Simulation summary

Calculations on the AlHCl* → AlH* + Cl* step on a θ-CuAl2(101) slab with mixed Al/Cu termination with r²SCAN+rVV10//rev-vdW-DF2 (remark: this method puts whole depositions too far uphill) yield a reaction energy at infinite separation of the adsorbed species of -0.02 eV. With r²SCAN+rVV10, we obtain for a loss peak (mostly the S-H stretch of weakly hydrogen-bonded SH2 bonded to Zn) in the infrared difference spectrum (after less before, reacting groups only, field normal to the surface, 20 cm-1 line width) of the step S-H* + MoO2Cl2 → S-MoO2Cl* + HCl on sphalerite-type ZnS(110) with a 2:1 mix of molecular and dissociated (SH + H) H2S, totaling one molecule per surface Zn (supercell cross-section 1.2 nm²) (remark: the product may have lower forms) a harmonic frequency ω of 2387 cm⁻¹. With r²SCAN+rVV10, we obtain for the band of the symmetric N-C stretch of CH3 bonded to N (2 modes per cell) at the reacting site before the step N-Hf(NH2)(NMe2)2* + NH3 → N-Hf(NH2)2(NMe2)* + HNMe2 (earlier: Hf(NMe2)4 binds at N-H and loses NMe2 as HNMe2, then NH3 replaces the grafted group's NMe2 with NH2, releasing HNMe2) on β-Si3N4(0001) with 6.0 NH2 and 6.0 NH per nm² (1.5 nm² cell) (remark: such values missed their lab check in r2SCAN+rVV10) a harmonic wavenumber of the lowest mode in the band of 968 cm⁻¹, a highest harmonic frequency in the band of 992 cm⁻¹, a vibrational wavenumber (harmonic, probing field normal to the surface) of 989 cm⁻¹ and a harmonic frequency ω as probed by a surface-parallel IR field of 982 cm⁻¹. Calculations on Co_Al at the Σ7 (321)[-111] STGB in CsCl-type RuAl (solute coverage 1.0 atoms/nm²) with LDA yield a cobalt solute magnetic moment of 0.97 Bohr magnetons. Calculations on Zr_Al–Ge_Al in AlN (charge -1, spin 1/2, about Cs symmetry, nucleus: N with 3 Al at 1.86 to 1.90 Å and 1 Ge at 2.00 Å, 2.95 Å from the atom with the most spin) with HSE06 yield an a_iso(¹⁴N) of 1.42 MHz, a dipolar hyperfine coupling T of ¹⁴N (A∥ = A_iso + 2T) of 0.93 MHz, a ¹⁴N nuclear quadrupole coupling constant of 0.90 MHz, a nuclear quadrupole coupling asymmetry η of 0.29, an integrated spin magnetization in the atom's Voronoi volume of 0.028 electrons and an atomic s spin population ρ_s (PAW sphere) of 0.001 electrons. With r²SCAN, we obtain for the B_i defect in Hf (space group No. 194) (lowest-energy site, B coordinated by 6 Hf) a q_Bader(B) of -2.15 e and a Bader atomic volume of boron of 14.8 Å3. With r²SCAN+rVV10, we obtain for the reaction O-H* + O-SiH3* → (O)2SiH2* + H2 (later ligand exchange; following O-H* + SiH3(NiPr2) → O-SiH3* + HNiPr2; the grafted Si is bonded to one O of the surface) on Si(100)-(2×1), with one OH and one H on each dimer, and every OH on the same side of the row (1.18 nm² cell) (remark: may be largely strain) a d(Si–O) of the new bond in the product of 1.65 Å. With RPBE, we obtain for In_2 on TiN(111):F, with F in all sites of the next N layer (best structure from the search, no reaction with the substrate) (remark: the same calculation in r2SCAN+rVV10 missed its lab check; an idealized termination) an island binding energy per atom with respect to well-separated adatoms (> 0 if bound) of 0.05 eV, a binding energy of one atom to the rest of the adsorbed cluster, relative to an isolated adatom (positive if bound) of 0.09 eV and an E_bind per atom, free-atom reference (positive = stable) of 0.78 eV.